DFT results

Formula; Symmetry; Theory; Static relative permittivity
NaCu3O2; R-3m; r2SCAN; 8
AuScO2; R-3m; r2SCAN; 14
MgBeF4; I-4; r2SCAN; 3
thallium hexafluoroantimonate (TlSbF6); R-3; r2SCAN; 10
Hg2WTe2O8; P-1; r2SCAN; 13
Zr(SCN)2S; C2/m; r²SCAN+rVV10; 12
rhombohedral KAsF6; R-3; r2SCAN; 4
WMo4As2Se8; Imm2; r2SCAN; 13
Rb2Na2BaP2; R-3m; r²SCAN+rVV10; 15
thallium bismuth telluride (TlBiTe2); R-3m; r²SCAN+rVV10; 96
olivine LiMgAsO4; -; HSE06; 8
CsHfIO6; Imma; r²SCAN+rVV10; 16
NaLi3I4; R-3m; r²SCAN+rVV10; 13
Li2Sr2SbP; P-6m2; r²SCAN+rVV10; 20
tribarium tungstate (Ba3WO6); P2_1/c; HSE06; 30
GeIBr; Pnma; r²SCAN+rVV10; 53